Simulation summary

At the binary-encounter-Bethe (BEB) theory on G0W0 levels//ωB97X-D3(BJ) level, gaseous Ag(PF3) (name: (trifluorophosphine)silver) (remark: not checked against measurements) shows a σ_ion (total, electron impact, 50 eV) of 10.8 Å², a σ_ion (total, electron impact, 70 eV) of 11.8 Å², a σ_ion (total, electron impact, 100 eV) of 12.1 Å², a σ_ion (total, electron impact, 200 eV) of 10.5 Å², a σ_ion (total, electron impact, 500 eV) of 6.74 Å² and a σ_ion (total, electron impact, 1000 eV) of 4.24 Å².